We ran PET-MAD-S 1.6+D3(BJ) (machine-learned potential) on the (100) surface of CsCaBr3 (space group Cmcm) (8.6 Å film) and found that its surface energy is 0.42 J/m^2.
When CoFeMnPd8 (space group Cm, #8) is calculated with MACE-MPA-0 (machine-learned potential), the enthalpy of formation is -0.11 eV atom⁻¹.
When a Hf-for-vanadium substitution in Cl2IV (space group Amm2, #38) (1 in 8) is calculated with r²SCAN+D3(BJ), the spin polarization around the Fermi energy is 99.40 %, the M_tot per cell is 15 μB and the largest atomic spin magnetic moment is 2.179 μB.
When Au8InSn2 (100) (space group C2/m, #12) (22.1 Å film) is calculated with DFT-LDA, the vacuum work function is 4.63 eV.
We ran MACE-MPA-0 (machine-learned potential) on As4BGa2In (010) (space group Cm, #8) (7.8 Å film) and found that its surface energy is 0.33 J/m^2.
We ran DFT (r2SCAN) on a Tl-for-In substitution in CInSc3 (space group R-3m, #166) (1 in 7) and found that its a-axis length is 6.423 Å, its c-axis lattice parameter is 7.868 Å, its mean distance between the dopant and its 12 nearest neighbours is 3.211 Å and its change in average atomic volume is -0.055 %.
We ran DFT (PBEsol) on a Sn-for-Pd substitution (site 2 of 2) in TiAl3-type InPd3 (1 in 24) (remark: doubtful) and found that its substitution energy is 0.11 eV.
When a neutral Al monovacancy (site 2 of 3) in Al5Ru6Ti (space group I4/mmm, #139) (24-atom cell, from the pure elements) is calculated with PET-MAD-S 1.6 (machine-learned potential), the defect formation enthalpy ΔH_f is 4.65 eV.
We ran rVV10 on an Al-for-Si substitution in 1T-silicon ditelluride (space group P-3m1, #164) (6.25% Al) and found that its DOS near E_F (about ±0.4 eV) is 0.561 states/eV per atom.
When a neutral Pb-on-Cd antisite (next to 6 Te) in Pb6Cd2SeTe7 (space group Pm) (32-atom cell, from the pure elements) is calculated with SevenNet-l3i5 (machine-learned potential), the defect formation enthalpy ΔH_f is -0.15 eV.
When a neutral Se monovacancy (next to 2 Pd and 1 Sn) in a sheet of PdSe4Sn (36-atom cell, from the pure elements) is calculated with hybrid DFT (HSE06), the defect formation enthalpy ΔH_f is 1.15 eV.
When a Sb-for-Se substitution (site 4 of 7) in Al3Ga5Se7Te (space group P3m1, #156) (14.3% Sb) is calculated with HSE06+D3(BJ), the calculated energy gap between occupied and unoccupied states is 0.000 eV.
When the (11-20) facet of Ag6TeO6 (silver orthotellurate) (space group R-3, #148) (5.1 Å film) is calculated with SG4 (remark: doubtful: it includes the strain energy of another functional's geometry), the surface energy is 0.48 J/m^2.
We ran DFT (PBEsol) on a Zr-for-Ba substitution in BaNiO3 (barium nickel trioxide) (space group P6_3mc, #186) (1 in 6) and found that its M_tot per cell is 2 μB and its largest atomic spin magnetic moment is 0.466 μB.
When a neutral Ga vacancy in Ti5GaSb2 (space group I4/mcm) (32-atom cell, from the pure elements) is calculated with PET-OMat-S (machine-learned potential), the defect formation enthalpy ΔH_f is 2.84 eV.
When a sheet of MgTeMoO6 (space group P21212) (1 layer) is calculated with HISS+SOC, the calculated band gap is 4.85 eV.
When a Ti-for-La substitution in FeLa2O6Zn (space group R-3, #148) (1 in 8) is calculated with r²SCAN+rVV10 (remark: doubtful: the cells may differ in a second way, such as a distortion that only some of them made, so their differences needn't come from the stated change), the DOS near E_F (about ±0.4 eV) is 0.095 states/eV per atom and the spin polarization around the Fermi energy is 68.38 %.
We ran TASK on a neutral Sc vacancy (site 1 of 2) in Sc2SbTe (space group R3m) (28-atom cell) and found that its DOS near E_F (about ±0.4 eV) is 0.421 states/eV per atom.
When the (110) surface of Sc2InAlN4 (space group P4mm) (8.9 Å film) is calculated with HISS, the calculated E_g (direct) is 2.870 eV.
We ran DFT (PBEsol) on the (010) surface of TiCo (space group Pnma) (12.2 Å film) and found that its surface energy is 2.57 J/m^2.
When Pt substituting for Pd in BaPd2Al9 (space group P6/mmm) (1 in 4) is calculated with DFT (r2SCAN), the a-axis length is 8.144 Å, the c-axis lattice parameter is 4.072 Å, the mean distance between the dopant and its 3 nearest neighbours is 2.365 Å and the change in average atomic volume is 0.184 %.
We ran PET-OMat-S (machine-learned potential) on Ag7Au2 (space group C2/m, #12) and found that its cell volume per atom is 17.8 Å³/atom.
We ran SevenNet-0 (machine-learned potential) on the (11-20) surface of Ru3CuAl2 (space group P-3m1) (8.4 Å film) and found that its surface energy is 1.83 J/m^2.
We ran DFT (r2SCAN) on HfRu2Si2 (100) (space group I4/mmm, #139) (6.1 Å film) and found that its DOS near E_F (about ±0.2 eV) is 0.564 states/eV per atom.
When the (10-10) surface of Pd5Zn (space group P-62m) (4.1 Å film) is calculated with MS-B86bl, the calculated band gap is 0.00 eV.
We ran DFT (r2SCAN) on C2PbSn5 (space group Pmm2, #25) (remark: doubtful: the cell and its end members may not have kept one structure) and found that its energy of mixing ΔE_mix (reference states: CPb3 and CSn3, both in space group Pmmn) is 26.81 meV per atom.
When GeMnNi4 (space group C2/m, #12) is calculated with DFT (r2SCAN), the cell volume per atom is 11.4 Å³/atom.
We ran HISS on C2OTi3 (010) (space group C2/m, #12) (13.6 Å film) (remark: doubtful: it includes the strain energy of another functional's geometry) and found that its surface energy is 2.71 J/m^2.
When B82-Zr2Al (space group P63/mmc) is calculated with PET-OMAD-S (machine-learned potential), the cell volume per atom is 19.9 Å³/atom.
When Rb3NbSe3Te (space group Cmc21) is calculated with SCAN (remark: doubtful: it includes the strain energy of another functional's geometry), the enthalpy of formation is -1.19 eV atom⁻¹.
When a neutral Ga-on-As antisite (site 3 of 3) in Ga6PAs5 (space group P-4m2) (24-atom cell, from the pure elements) is calculated with PET-MAD-S 1.6 (machine-learned potential), the defect formation enthalpy ΔH_f is 2.09 eV.
We ran DFT (PBEsol) on an Al-for-Zn substitution in La2N2Zn (space group I4/mmm, #139) (1 in 5) and found that its substitution energy is -0.82 eV.